| compound | system | theory | remark | result |
|---|---|---|---|---|
| SiH₂CH₃(ads) on HfSi(210) (Si-term., b < c < a) | - | rev-vdW-DF2 | this method missed its lab check | formation energy E_f with respect to gaseous CH₄, SiH₄ and H₂ -0.89 eV |
| Hf(cyclo[CCHCHCHCH]) adsorbed on Hf/N-terminated HfN(100) | - | rev-vdW-DF2 | this method missed its lab check; the program warned about an electronic state | formation energy E_f with respect to solid hafnium and gaseous CH₄ and H₂ 5.54 eV |
| Mo((CH3)3CN)2(HN(CH3)2)(NH2) adsorbed on Mo/N-terminated β-Mo2N(001) | - | optB88-vdW//rev-vdW-DF2 | the same calculation in rev-vdW-DF2 missed its lab check; the program warned about an electronic state | formation energy ΔE_f with respect to solid molybdenum and gaseous CH₄, NH₃ and H₂ 2.91 eV |
| CH₃O on Br-precovered Mo(110) (6.2 Br/nm²) | slab area 1.12 × 10⁻¹⁴ cm² per cell | r²SCAN+rVV10//rev-vdW-DF2 | the same calculation in rev-vdW-DF2 missed its lab check on clean surfaces | formation energy E_f with respect to gaseous CH₄, H₂O and H₂ -0.36 eV; change in adsorbate binding energy from the clean surface (positive = weakened, negative = strengthened) 0.21 eV |
| SiH₂Cl on the SiCl-modified CoSi₂(111) slab (silicon termination, initial SiCl surface density 5.4 per nm²) | slab area 1.12 × 10⁻¹⁴ cm² per cell | RPBE//rev-vdW-DF2 | the same calculation in rev-vdW-DF2 missed its lab check on clean surfaces | formation energy E_f with respect to gaseous SiH₄, HCl and H₂ -0.62 eV; change in adsorbate binding energy from the clean surface (positive = weakened, negative = strengthened) 0.47 eV |
| F occupying the oxygen site in underdense a-InGaZnO₄ (ρ = 5.53 g cm⁻³) | parent site O, CN = 4: Ga 1.90 Å, In 2.25 Å, In 2.25 Å, In 2.32 Å, Fermi level: CBM, references: ½F₂, ½O₂ | HSE06 | a learned potential made the glass; not checked against measurements; one site in one model; includes a lasting rearrangement of the glass; a lower form of another sort isn't counted | formation energy at charge -1 0.71 eV |
| interstitial Cl in amorphous In-Ga-O with an In/Ga atomic ratio of 2/1 | at a site where it relaxes in charge state -1 to a chloride ion with Cl–In bond lengths of 2.61, 2.61 and 2.89 Å, Fermi level at the CBM, relative to ½Cl₂ | HSE06 (relaxed in HSE06) | a learned potential made the glass; not checked against measurements; one site in one model | formation energy at charge -1 -0.08 eV |
| CHCHC on Ru(101̄1) | - | RPBE//rev-vdW-DF2 | the same calculation in rev-vdW-DF2 missed its lab check | formation energy (reference species: CH₄(g), H₂(g)) 3.28 eV |